DFT results

Formula  System  Functional  Remark  Result
In-site-doped InAs (F-43m) with 6.6×10²⁰ C atoms per cm³ (3.7% of that sublattice)  ordered neutral dopants, r2SCAN+rVV10 lattice parameters of the pristine host, spin-orbit coupling neglected  TASK on r2SCAN geometries  not checked against measurements; its carriers are neither clearly free nor bound; the conduction band edge is ill-defined  shift on doping of the lowest level into which the conduction band edge splits -0.873 eV; spectral weight of the lowest level into which the conduction band edge splits 44 %; shift on doping of the second-lowest level into which the conduction band edge splits 0.504 eV; spectral weight of the second-lowest level into which the conduction band edge splits 51 %
2H-WS₂ (P63/mmc) with 6.25% of the S atoms replaced by N (2.3×10²¹ cm⁻³)  non-SOC calculation, bulk layered phase, ordered array of charge-neutral dopants, undoped lattice constants from r2SCAN+rVV10  r2SCAN on r2SCAN+rVV10 geometries  not checked against measurements; its carriers are neither clearly free nor bound  shift on doping of the lowest level into which the conduction band edge splits 0.074 eV; spectral weight of the lowest level into which the conduction band edge splits 39 %; shift on doping of the second-lowest level into which the conduction band edge splits 0.211 eV; spectral weight of the second-lowest level into which the conduction band edge splits 22 %; shift on doping of the third-lowest level into which the conduction band edge splits 0.290 eV; spectral weight of the third-lowest level into which the conduction band edge splits 21 %
4H-SiC (space group P6₃mc) in which B replaces 2.08% of the C atoms (1.0×10²¹ cm⁻³)  ordered neutral k-site dopants, 4 Si neighbors, undoped-host lattice (r2SCAN), site sym. 3m, w/o SOC  DFT-r2SCAN  not checked against measurements; another form is close in energy, and other methods may prefer it  shift on doping of the lowest level into which the conduction band edge splits 0.026 eV; spectral weight of the lowest level into which the conduction band edge splits 62 %; shift on doping of the second-lowest level into which the conduction band edge splits 0.116 eV; spectral weight of the second-lowest level into which the conduction band edge splits 23 %; shift on doping of the third-lowest level into which the conduction band edge splits 0.212 eV; spectral weight of the third-lowest level into which the conduction band edge splits 13 %
N-doped Ge (Fd-3m, 6.8×10²⁰ cm⁻³, 1.56 at.% substitutional N)  periodic dopants in the neutral charge state, undoped r2SCAN lattice vectors, spin-orbit effects omitted, bottom of the conduction band taken at L  LAK on r2SCAN geometries  not checked against measurements; the conduction band edge is ill-defined  shift on doping of the lowest level into which the conduction band edge splits -1.197 eV; spectral weight of the lowest level into which the conduction band edge splits 8 %; shift on doping of the second-lowest level into which the conduction band edge splits -0.058 eV; spectral weight of the second-lowest level into which the conduction band edge splits 68 %; shift on doping of the third-lowest level into which the conduction band edge splits 0.055 eV; spectral weight of the third-lowest level into which the conduction band edge splits 11 %
Bi-doped Ge (Fd-3m, 3.12 at.% substitutional Bi, 1.4×10²¹ cm⁻³)  periodic dopants in the neutral charge state, undoped r2SCAN lattice vectors, spin-orbit effects omitted, bottom of the conduction band taken at L  DFT-r2SCAN  not checked against measurements  shift on doping of the lowest level into which the conduction band edge splits -0.312 eV; spectral weight of the lowest level into which the conduction band edge splits 23 %; shift on doping of the second-lowest level into which the conduction band edge splits -0.060 eV; spectral weight of the second-lowest level into which the conduction band edge splits 73 %
In-site-doped InP (F-43m) with 3.1×10²⁰ Ge atoms per cm³ (1.56% of that sublattice)  ordered neutral dopants, r2SCAN+rVV10 lattice parameters of the pristine host, spin-orbit coupling neglected  TASK on r2SCAN geometries  not checked against measurements; its carriers are neither clearly free nor bound; the conduction band edge is ill-defined  shift on doping of the lowest level into which the conduction band edge splits (majority spin) -0.352 eV; spectral weight of the lowest level into which the conduction band edge splits (majority spin) 37 %; shift on doping of the second-lowest level into which the conduction band edge splits (majority spin) 0.135 eV; spectral weight of the second-lowest level into which the conduction band edge splits (majority spin) 61 %
4H-SiC (P63mc) with Al on 2.08% of the C sites (1.0×10²¹ cm⁻³)  periodic array of neutral dopants, site beside 4 Si (hexagonal), at the undoped r2SCAN lattice, site symmetry 3m, no spin-orbit coupling  HSE06 on r2SCAN geometries  not checked against measurements; another form is close in energy, and other methods may prefer it  shift on doping of the lowest level into which the conduction band edge splits (minority spin) -0.111 eV; spectral weight of the lowest level into which the conduction band edge splits (minority spin) 28 %; shift on doping of the second-lowest level into which the conduction band edge splits (minority spin) 0.039 eV; spectral weight of the second-lowest level into which the conduction band edge splits (minority spin) 66 %
Ge (Fd-3m) with P on 0.463% of the Ge sites (2.0×10²⁰ cm⁻³)  periodic array of neutral dopants, at the undoped r2SCAN lattice, no spin-orbit coupling, conduction band edge taken at L  TASK on r2SCAN geometries  not checked against measurements  shift on doping of the lowest level into which the conduction band edge splits -0.088 eV; spectral weight of the lowest level into which the conduction band edge splits 24 %; shift on doping of the second-lowest level into which the conduction band edge splits -0.027 eV; spectral weight of the second-lowest level into which the conduction band edge splits 74 %
InGaZnO₄:Sb (R3m, 11.1% substitution on the In site, [Sb] = 1.4×10²¹ cm⁻³)  gallium and zinc occupying different crystal layers, neutral dopant superlattice, r2SCAN cell parameters of the undoped host, SOC excluded  TASK on r2SCAN geometries  not checked against measurements; the conduction band edge is ill-defined  shift on doping of the lowest level into which the conduction band edge splits -1.222 eV; spectral weight of the lowest level into which the conduction band edge splits 39 %; shift on doping of the second-lowest level into which the conduction band edge splits 0.574 eV; spectral weight of the second-lowest level into which the conduction band edge splits 60 %
4H-SiC (space group P6₃mc) in which Ga replaces 2.08% of the Si atoms (1.0×10²¹ cm⁻³)  dopants: neutral and periodic, site: hexagonal, neighbors: 4 C, lattice: undoped r2SCAN, site symmetry: 3m, SOC: off  DFT-r2SCAN  not checked against measurements; another form is close in energy, and other methods may prefer it  shift on doping of the lowest level into which the conduction band edge splits 0.057 eV; spectral weight of the lowest level into which the conduction band edge splits 87 %; shift on doping of the second-lowest level into which the conduction band edge splits 0.251 eV; spectral weight of the second-lowest level into which the conduction band edge splits 12 %
3C-SiC:As (F-43m, 1.56% of C sites, [As] = 7.6×10²⁰ cm⁻³)  neutral dopants arranged periodically, fixed undoped r2SCAN cell, without spin-orbit interaction  TASK on r2SCAN geometries  not checked against measurements  shift on doping of the lowest level into which the conduction band edge splits -0.255 eV; spectral weight of the lowest level into which the conduction band edge splits 33 %; shift on doping of the second-lowest level into which the conduction band edge splits 0.006 eV; spectral weight of the second-lowest level into which the conduction band edge splits 66 %
4H-SiC (P63mc) with Al on 6.25% of the C sites (3.0×10²¹ cm⁻³)  periodic array of neutral dopants, site beside 4 Si (hexagonal), at the undoped r2SCAN lattice, site symmetry 3m, no spin-orbit coupling  LAK on r2SCAN geometries  not checked against measurements; another form is close in energy, and other methods may prefer it; the conduction band edge is ill-defined  shift on doping of the lowest level into which the conduction band edge splits (minority spin) -2.130 eV; spectral weight of the lowest level into which the conduction band edge splits (minority spin) 7 %; shift on doping of the second-lowest level into which the conduction band edge splits (minority spin) -0.629 eV; spectral weight of the second-lowest level into which the conduction band edge splits (minority spin) 11 %; shift on doping of the third-lowest level into which the conduction band edge splits (minority spin) -0.212 eV; spectral weight of the third-lowest level into which the conduction band edge splits (minority spin) 24 %
monoclinic β-Ga₂O₃ (C2/m) with 8.33% of the Ga atoms replaced by Sb (3.2×10²¹ cm⁻³)  periodically repeated neutral dopants, site with 6 O neighbors and point symmetry m, r2SCAN lattice constants of the pristine host, no SOC  HSE06 on r2SCAN geometries  not checked against measurements; the conduction band edge is ill-defined  shift on doping of the lowest level into which the conduction band edge splits -2.151 eV; spectral weight of the lowest level into which the conduction band edge splits 46 %; shift on doping of the second-lowest level into which the conduction band edge splits 0.919 eV; spectral weight of the second-lowest level into which the conduction band edge splits 51 %
2H-WS2 (P63/mmc) with N on 2.08% of the S sites (7.7×10²⁰ cm⁻³)  bulk layered crystal, periodic array of neutral dopants, at the undoped r2SCAN+rVV10 lattice, no spin-orbit coupling  HSE06 on r2SCAN+rVV10 geometries  not checked against measurements; its carriers are neither clearly free nor bound  shift on doping of the lowest level into which the conduction band edge splits 0.021 eV; spectral weight of the lowest level into which the conduction band edge splits 49 %; shift on doping of the second-lowest level into which the conduction band edge splits 0.078 eV; spectral weight of the second-lowest level into which the conduction band edge splits 27 %; shift on doping of the third-lowest level into which the conduction band edge splits 0.152 eV; spectral weight of the third-lowest level into which the conduction band edge splits 10 %
4H-SiC (space group P6₃mc) in which P replaces 6.25% of the Si atoms (3.0×10²¹ cm⁻³)  ordered neutral k-site dopants, 4 C neighbors, undoped-host lattice (r2SCAN), site sym. 3m, w/o SOC  TASK on r2SCAN geometries  not checked against measurements; another form is close in energy, and other methods may prefer it  shift on doping of the lowest level into which the conduction band edge splits -0.291 eV; spectral weight of the lowest level into which the conduction band edge splits 30 %; shift on doping of the second-lowest level into which the conduction band edge splits -0.183 eV; spectral weight of the second-lowest level into which the conduction band edge splits 51 %; shift on doping of the third-lowest level into which the conduction band edge splits 0.123 eV; spectral weight of the third-lowest level into which the conduction band edge splits 15 %
4H-SiC (P63mc) at a substitutional Ge doping level of 7.6×10²⁰/cm³ (1.56% of C lattice sites)  ordered neutral k-site dopants, 4 Si neighbors, undoped-host lattice (r2SCAN), site sym. 3m, w/o SOC  DFT-r2SCAN  not checked against measurements; another form is close in energy, and other methods may prefer it  shift on doping of the lowest level into which the conduction band edge splits -0.021 eV; spectral weight of the lowest level into which the conduction band edge splits 81 %; shift on doping of the second-lowest level into which the conduction band edge splits 0.087 eV; spectral weight of the second-lowest level into which the conduction band edge splits 10 %; shift on doping of the third-lowest level into which the conduction band edge splits 0.200 eV; spectral weight of the third-lowest level into which the conduction band edge splits 8 %